| crystal | space group | functional | result |
|---|---|---|---|
| Sr3CaIrO6 | R-3c | r²SCAN | sizes of spin moments (with spin-orbit coupling, Ir) 0.10 μB; net spin moment (with spin-orbit coupling) 0.18 μB per formula unit |
| PuHCl3 | P-1 | r2SCAN+rVV10 | sizes of spin moments (with spin-orbit coupling, Pu) 4.50 μB; net spin moment (with spin-orbit coupling) 4.85 μB per formula unit |
| Sr4IrO6 | R-3c | r²SCAN | sizes of spin moments (with spin-orbit coupling, Ir) 0.12 μB; net spin moment (with spin-orbit coupling) 0.24 μB per formula unit |
| Ag2PdIrF8 | P-1 | r²SCAN | sizes of spin moments (with spin-orbit coupling, Ir) 0.23 μB |
| CaIrCl6 | C2/m | r2SCAN+rVV10 | sizes of spin moments (with spin-orbit coupling, Ir) 0.28 μB |
| Bi4CoFe3O12 | P1 | r2SCAN+U | sizes of spin moments (with spin-orbit coupling, Co) 2.88 μB; sizes of spin moments (with spin-orbit coupling, Fe) 3.88 μB; net spin moment (with spin-orbit coupling) 1.00 μB per formula unit |
| Y2MgIrO6 | R3 | r²SCAN | sizes of spin moments (with spin-orbit coupling, Ir) 0.11 μB |
| RbNaPaS3 | P21/m | r2SCAN+rVV10 | sizes of spin moments (with spin-orbit coupling, Pa) 0.80 μB; net spin moment (with spin-orbit coupling) 0.92 μB per formula unit |